First-principles data

* B2 RuGa, partner: MgO(001), face: (1 0 0): PBEsol work of adhesion to MgO(001) by PBEsol 2.09 J/m², wetting ratio with MgO(001) by PBEsol 0.40
* Te (10-10) deposited on Cu2ZnGeS4 (110): r2SCAN+rVV10 work of separation 0.446 J/m², shortest distance across 2.50 Å, interface dipole -0.749 eV
* Lu (10-10) deposited on Ga2AsP (100) [zincblende (110)]: r2SCAN+rVV10 (remark: this method failed a lab check: work of separation) work of separation 2.54 J/m²
* P63/mmc RhTe(10-10) on P4/mcc NbTe4(100): r2SCAN+rVV10 work of separation 0.385 J/m², shortest distance across 2.96 Å, contact potential -0.0912 eV
* Na2O (110)/BeTe (110): r2SCAN+rVV10 with HSE06 band edges valence offset (film less substrate) -2.86 eV, conduction offset (film less substrate) -1.65 eV
* Ni4Cu3Si (No. 139): r²SCAN computed band gap 0.00 eV
* A15 W (110) on top of Lu2WO6 (001): r2SCAN+rVV10 with HSE06 band edges (remark: this method failed a lab check: a barrier's change between two metals on one substrate) electron barrier 1.08 eV, hole barrier 3.66 eV
* Se (10-10)/Si (111): r2SCAN+rVV10 with HSE06 band edges valence offset (film less substrate) -0.131 eV, conduction offset (film less substrate) 0.328 eV
* hexagonal C (0001) deposited on Ca3SnO (110): r2SCAN+rVV10 shortest distance across 2.60 Å, interface dipole 1.78 eV
* Ga4BiAs3 (No. 215), partner: MgO(001), face: (1 1 0): r2SCAN+rVV10 work of adhesion to MgO(001) by r2SCAN+rVV10 0.35 J/m², wetting ratio with MgO(001) by r2SCAN+rVV10 0.26
* Pm-3m PrMg(110) on R3c BiFeO3(11-20): r2SCAN+rVV10 (remark: this method failed a lab check: work of separation) work of separation 3.49 J/m²
* NbB (001) deposited on HfSiO4 (101): r2SCAN+rVV10 shortest distance across 2.24 Å, interface dipole 0.363 eV
* AuSn (10-10) on top of La2O2S (0001): r2SCAN+rVV10 with HSE06 band edges (remark: this method failed a lab check: a barrier's change between two metals on one substrate) electron barrier 1.77 eV, hole barrier 2.32 eV
* ZrMoP (No. 189): r²SCAN density 7.57 g/cm³, energy above competing phases -35 meV/atom, cohesive energy 5.98 eV/atom, states at Fermi level 0.38 per eV per atom
* Sn(100) on Zr-ended CaZrO3(010) (orthorhombic perovskite structure): r2SCAN+rVV10 spacing 2.34 Å
* Nb4O5 (P42/nmc): r²SCAN largest atomic moment 0.17 μB, magnetisation 0.00 T, lead of parallel spins over the best other order -13 meV per magnetic atom
* CaZnF4 (001) deposited on CaO (100): r2SCAN+rVV10 work of separation 0.895 J/m², shortest distance across 1.96 Å, interface dipole 0.992 eV
* V3Sb (100) on top of GeS (001): r2SCAN+rVV10 with HSE06 band edges (remark: this method failed a lab check: a barrier's change between two metals on one substrate) electron barrier 1.14 eV, hole barrier 0.549 eV
* Ir (111) on a LaScO3 (010) substrate: r2SCAN+rVV10 spacing 2.06 Å
* Pb (111) on a CaO (001) substrate: r2SCAN+rVV10 spacing 3.05 Å
* interface of Hg0.6875Cd0.3125Se with Hg0.5625Mg0.4375Se, coherently strained to (001)-oriented ZnTe: HSE06 + spin-orbit coupling electron barrier from the first layer into the second 0.615 eV, hole barrier from the first layer into the second 0.357 eV, computed first layer's gap 0.178 eV, computed second layer's gap 1.15 eV
* GaP (110)/GeSb2Te4 (0001): r2SCAN+rVV10 with HSE06 band edges valence offset (film less substrate) -0.736 eV, conduction offset (film less substrate) 1.25 eV
* P4/nmm LaOCl(001) on R-3 Ba2BiSbO6(11-20), fit 3: r2SCAN+rVV10 work of separation 0.545 J/m², shortest distance across 2.65 Å, interface dipole 0.973 eV
* interface of β-Al0.75Ga1.25O3 with β-Al0.75In0.5Ga0.75O3, coherently strained to (010)-oriented β-Ga2O3: a dielectric-dependent hybrid + spin-orbit coupling electron barrier from the first layer into the second -0.791 eV, computed first layer's gap 5.78 eV, computed second layer's gap 4.96 eV